Computed values

With DFT-r2SCAN, we obtain for Ga2 Se1 Ti6 (space group Fm-3m) a density of 5.259 g/cm³, a mean distance to the nearest neighbour of 2.545 Å, a lattice constant a of 8.612 Å and a mean distance from the Se site to its 6 nearest neighbours of 2.400 Å. With DFT-r2SCAN, we obtain for Ir1 P1 Si1 (space group Pmn2_1) ((010) plane strained biaxially by +1.5%) a volume of 15.5 Å³ per atom.